{"formula": "Y3ScO6", "sg": "R-3, No. 148", "xc": "OFR2", "median optical excitation energy [eV]": 8.530}
{"formula": "Se2Te", "sg": "C2, No. 5", "xc": "HSE06", "median optical excitation energy [eV]": 2.309}
{"formula": "Ca3SeC3", "sg": "P-6m2, No. 187", "xc": "r2SCAN", "median optical excitation energy [eV]": 5.649}
{"formula": "Mg3SnSTe3", "sg": "Cm, No. 8", "xc": "optB86b-vdW", "median optical excitation energy [eV]": 3.296}
{"formula": "Sr2SnS3", "sg": "C2/c, No. 15", "xc": "HSE06", "median optical excitation energy [eV]": 5.102}
{"formula": "HfS2Cl2", "sg": "C2/m", "xc": "HSE06+D3(BJ)", "median optical excitation energy [eV]": 7.980}
{"formula": "La2VAsO8", "sg": "I-4m2, No. 119", "xc": "DSH", "median optical excitation energy [eV]": 12.10}
{"formula": "rutile SnO2", "xc": "LDA", "median optical excitation energy [eV]": 8.860}